Simulation summary

non-crystalline Al2O3 with 7.2 surface OH groups per square nanometer, reaction O-[C3H9Si]* + MoCl5 → O-MoCl4* + [C3H9Si]Cl at a full inhibitor layer of (dimethylamino)trimethylsilane (bound by SiMe3(NMe2) + H* → SiC3H9* + C2H7N; 2.7 per nm²), less one molecule per cell,, 1.11 nm² cell, gas at 10 Pa by transition-state theory on HSE06-D3(BJ)//r2SCAN+rVV10 (remark: not checked against measurements; one patch of a glass that a learned potential made; the slab has a lower form; with estimated vibrations) → log10 of the net turnover frequency in s⁻¹ at 250 °C, neglecting competing reactions -2.2, log10 of the net turnover frequency in s⁻¹ at 400 °C, neglecting competing reactions 0.0, log10 of the net turnover frequency in s⁻¹ at 550 °C, neglecting competing reactions 0.0
bare (010) surface of NiSi (space group Pnma, b < a and b < c), surface Si atom (bonded to 4 Ni and Si, and to Cl of the adsorbate; 0.1 Å above the adsorbate-free surface's top heavy atom; one of 2 alike) beside reacted SOCl2 (split into OS (on Ni and Si) and 2 × Cl (on Si)), coverage 0.89 per nm² by r2SCAN on r2SCAN+rVV10 geometries (remark: the thin slab distorts; the surface is metastable, as it has a lower form; other products may be lower) → ground-state q_Bader(Si) 0.90 e, Bader charge of Si with the core hole (hole charge included) 0.10 e, range of initial-state Si 2p3/2 core-level shifts among like atoms (max − min) 0.07 eV
N vacancy near the interface of Si3N4 on polar GaN surfaces, 1.4 Å into the amorphous Si3N4 from interface 2, the N face, (000-1), of GaN against Si3N4, at a site bonded to 3 Si, Fermi level at the VBM of GaN, against N2 molecules by DFT (r2SCAN) (remark: one site in one model; not checked against measurements) → defect formation energy in charge state +1 0.79 eV, defect formation energy in charge state 0 3.41 eV
amorphous SiOCN with 11% H (modelled as Si40O40N18C10H14), one CH4 molecule, at one cell's lowest site, centred 2.6 Å from the nearest atom of the undisturbed glass, closest contact H to H 2.35 Å, at rest by r2SCAN+rVV10 (remark: the glass is a bond-switching model) → guest harm. vib. freq. (13th highest, glass fixed) 90 cm⁻¹
RbTe2O6 [Fd-3m], r2SCAN structure by LAK + Boltzmann transport with a constant mean free path (remark: not checked against measurements; its Fermi surface is small, so slight doping could change this greatly) → relative resistivity change in a transverse magnetic field (orbital effect, averaged over three axes, B times mean free path of 100 T nm) 9.3 %, relative resistivity change in a transverse magnetic field (orbital effect, averaged over three axes, B times mean free path of 1000 T nm) 310 %, longitudinal Lorentz-force magnetoresistance Δρ/ρ0 (three-axis mean, B × mean free path = 100 T nm) 1.1 %, longitudinal Lorentz-force magnetoresistance Δρ/ρ0 (three-axis mean, B × mean free path = 1000 T nm) 10 %
the aqueous oxidation of the Ge-Si bond of GeH2(SiH3)-SiH3 (a cluster model of SiGe) by H2O2 with NH3, 3 further explicit waters, etchant at 1 mol/L, its parts already together, multistep oxidation by LC-ωPBE-D3(BJ)/SMD//B3LYP-D4 (remark: this method missed its lab check; the vibrations don't confirm a saddle) → Gibbs energy of the third transition state relative to the separated reactants (Ge-O forms, O-O breaks and 2 H transfers, 25 °C) 102.9 kJ/mol
polar Pca2₁ HfO2 containing Ba on 3.12% of cation sites together with compensating O-site vacancies on 1.56% of O sites, (111) film at -2% biaxial strain, one quasi-random Hf31BaO63 cell, uniform polarization reversal with oxygen crossing the cation planes, through Pbcm by DFT (r2SCAN) (remark: not checked against measurements) → activation barrier for ferroelectric switching 150.6 meV per formula unit, ΔE(reversed − initial), same dopant site occupancy -5.2 meV per formula unit, Ps along c (ΔP/2) 64.1 μC cm⁻²
the gas-phase ion-pair formation e⁻ + AlH(NH2) → Al(NH2)⁺ + H⁻ + e⁻ by B2GP-PLYP-D3(BJ)//ωB97X-D3(BJ) (remark: not checked against measurements) → reaction threshold energy from thermochemistry at 0 K 9.57 eV
the reaction AlCl* → Al* + Cl* on Ru(0001) by RPBE//rev-vdW-DF2 (remark: this method puts whole depositions too far uphill) → reaction energy E_rxn, non-interacting separate adsorbates 0.59 eV
HfCl4 on the clean SrO-terminated tetragonal SrTiO3(001) surface, coverage 0.83 per nm², intact by rev-vdW-DF2//r2SCAN+rVV10 (remark: not checked against measurements; the real surface's reconstruction is left out; a bond of the surface opens) → Ead (negative values indicate attraction to the surface) -4.15 eV
B-Ta2O5, Al_Ta by DFT (r2SCAN) → no. of unpaired e⁻ (charge 0) 0.0, no. of unpaired e⁻ (charge -1) 1, no. of unpaired e⁻ (charge -2) 0.0, on-site magnetic moment of Al in the -1 charge state, integrated over the PAW sphere -0.01 μB
2-atom Ni cluster on the Cu(100) surface, lowest form found, unreacted with the surface by RPBE (remark: the same calculation in r2SCAN+rVV10 missed its lab check) → energy gain per atom on clustering of isolated adatoms (positive if clustering is favourable) 0.22 eV, detachment energy of one atom to an isolated adatom 0.45 eV, per-atom energy with the bulk metal as zero 0.95 eV, cohesive energy per atom of the adsorbed cluster, including its bonding to the surface, vs. free atoms (positive = bound) 3.18 eV
NH2⁻ + As(NH2)2 fragmentation channel in DEA to gaseous As(NH2)3 by CCSD(T)//ωB97X-D3(BJ) (remark: not checked against measurements) → reaction threshold energy from thermochemistry at 0 K 2.31 eV
4H-SiC(0001), with one OH on each top Si atom, ordered monolayer of the silanetriol C8H20O3Si (O-H* + R-Si(OH)3 → O-Si(OH)2R* + H2O, R = octyl), 4.07 molecules per nm², 1 per cell by r2SCAN+rVV10 on rev-vdW-DF2 geometries (remark: this kind of calculation missed its lab check; on the hexagonally stacked one of this polytype's two terraces; such changes were mostly too negative; the silanes aren't cross-linked) → work function shift ΔΦ on coating (vacuum-level step, excluding band bending) 0.43 eV
clean Co(0001), reaction [C6H17N2Si]* + HfCl4 → Cl* + [C6H17N2Si]HfCl3* at a full inhibitor layer of bis(dimethylamino)dimethylsilane (bound by SiMe2(NMe2)2 → SiC6H17N2* + ½ H2; 0.7 per nm²), 1.47 nm² cell by optB88-vdW//r2SCAN+rVV10 (remark: not checked against measurements; other bonds change too) → reaction energy from the separated reactants to the adsorbed products -1.43 eV
amorphous In-Ga-Zn oxide (In:Ga:Zn = 1:1:2), 19 O atoms (those within 4 Å of the defect) at an O vacancy holding one H (charge -1; as H on metal; the missing O was bonded to 2 Ga and 1 Zn; nearest metals In at 1.8 Å, Zn at 2.1 Å, Ga at 2.7 Å, In at 3.0 Å and Ga at 3.1 Å) by DFT (r2SCAN) (remark: not checked against measurements; a learned potential made the glass; it may ionize in a larger cell; metals trap two of the electrons, and in HSE06 such forms are almost never as stable as charge +1; without the cell's charged background, about 0.2 eV higher per unit of positive charge) → average initial-state O 1s core-level binding energy shift relative to the same atoms in the defect-free structure -0.09 eV